Q: What does r2SCAN give for CsAuSi2Cl6 (space group Pa-3) (window: 120 400)?
A: The strongest Raman line between 120 and 400 cm⁻¹ is 287 cm⁻¹, the scattering efficiency of the strongest Raman line between 120 and 400 cm⁻¹ is 238.4 10⁻⁹ per cm and steradian, the scattering efficiency of all the Raman lines between 120 and 400 cm⁻¹, longitudinal ones aside is 372.8 10⁻⁹ per cm and steradian, the share of the strongest Raman line between 120 and 400 cm⁻¹ in the spectrum's area is 30 % and the highest vibration at Γ, without the longitudinal shift is 532 cm⁻¹.

Q: What does r2SCAN give for triclinic calcium pyrovanadate (Ca2V2O7) (space group P-1, triclinic) (remark: with a line 93% as strong at 339 cm⁻¹)?
A: The strongest Raman line between 120 and 400 cm⁻¹ is 384 cm⁻¹.

Task: estimate the r2SCAN result for cubic LiAuGe2Cl6 (space group Pa-3, cubic) (window: 120 400) (remark: with a line 98% as strong at 123 cm⁻¹).
Answer: strongest Raman line between 120 and 400 cm⁻¹ 382 cm⁻¹

Task: estimate the r2SCAN result for monoclinic rubidium bismuth molybdate (RbBiMo2O8) (space group P2_1/c, monoclinic) (remark: with a line 83% as strong at 120 cm⁻¹).
Answer: strongest Raman line between 120 and 400 cm⁻¹ 306 cm⁻¹

Q: What does r2SCAN give for orthorhombic zirconia (ZrO2) (space group Pbca, orthorhombic) (remark: with a line 78% as strong at 292 cm⁻¹)?
A: The strongest Raman line between 120 and 400 cm⁻¹ is 200 cm⁻¹.

Task: estimate the r2SCAN result for fergusonite yttrium tantalate (space group C2/c, monoclinic) (remark: with a line 97% as strong at 323 cm⁻¹).
Answer: strongest Raman line between 120 and 400 cm⁻¹ 345 cm⁻¹